Computed values

DFT-PBE predicts that trigonal MgZn4CuO6 (space group P3m1) (lattice parameters set to MgZn4CdO6 values) has a mean distance to the nearest neighbour of 2.026 Å and a mean distance from the Cu site to its 4 nearest neighbours of 2.036 Å. DFT-PBEsol predicts that AgInCr4Se8 (space group F-43m) (-2.25% biaxial strain in the (111) plane, other dimensions held) has a mean distance to the nearest neighbour of 2.477 Å, a shortest distance from Ag to its first shell of neighbours of 2.503 Å and a longest distance from Ag to its first shell of neighbours of 2.508 Å. DFT-PBE gives a 2D form of GaTe (+3% in-plane uniaxial strain perpendicular to the shortest lattice vector) a mean distance to the nearest neighbour of 2.592 Å, a height between the outermost atoms of 4.976 Å, a shortest distance from Ga to its first shell of neighbours of 2.473 Å, a longest distance from Ga to its first shell of neighbours of 2.738 Å and a transverse strain in the plane of -0.563 %. PBE+D3(BJ) gives 2H-SnS2 (space group P-3m1) (-2.4% biaxial strain in the (0001) plane, other dimensions held) a mean distance to the nearest neighbour of 2.557 Å, a shortest distance from Sn to its first shell of neighbours of 2.557 Å and a longest distance from Sn to its first shell of neighbours of 2.557 Å.